DFT results

r2SCAN molecular dynamics gives the recoil ejection of SiCl(NH2) from the surface of non-crystalline Si3N4 with NH2 and NH, rearranged, then with added HCl at an areal density of 3.4 nm⁻² (17.62 eV center-of-mass recoil of SiCl(NH2) along the outward normal, with its Si atom 1.89 Å below the highest atom and 2 Si-N bonds to the substrate, cell area 1.16 nm², T = 0 K, one trajectory) (remark: a learned potential made the glass) a sum of the sphere-projected local magnetic moments on the SiCl(NH2) at 92.47 fs of 0.04 Bohr magnetons, a sum of the sphere-projected local magnetic moments on the SiCl(NH2) at 110.47 fs of 0.00 Bohr magnetons and a sum of the sphere-projected local magnetic moments on the SiCl(NH2) at 127.6 fs of 0.00 Bohr magnetons.